At the rev-vdW-DF2 level, scission of surface-bound Ru(CO)5 into surface-bound Ru(CO)4 and CO on Ru(0001) predosed with O to 5.0 atoms/nm² (lateral cell area: 1.59 nm²) shows a Ru–O distance in the transition state, breaking bond of 2.70 Å, a rigid-slab imaginary frequency at the first-order saddle point, given as a positive number of 54 cm-1, a transition-state net Bader charge of the adsorbate of -1.18 e and a zero-point energy correction to the forward activation energy of -0.01 eV.